compound, space group, case, theory, remark, result
GdNi2, "Fd-3m, No. 227", "substitutional Y on the Gd site (Y_Gd), 1 out of 8", r2SCAN, -, density of states within about 0.4 eV of the Fermi level 0.605 states/eV per atom; spin polarisation near the Fermi level 16.23 %; net spin moment of the cell 49.96 μB; largest spin moment on one atom 6.890 μB
K2AgAuS2, "C2/m, No. 12", -, TASK, -, mean electron mass 0.53 electron masses
Au2In2BiSb, "P-4m2, No. 115", "substitutional Sn on the In site (Sn_In) (site 1 of 2), 25% Sn substitution", vdW-DF3-opt2, -, density of states within about 0.4 eV of the Fermi level 0.443 states/eV per atom
Ca3CuIn3Si2, "P-62m, No. 189", "(10-10) surface, 12.5-Å-thick slab", LDA, doubtful: it includes the strain energy of another functional's geometry, surface energy 1.01 J/m²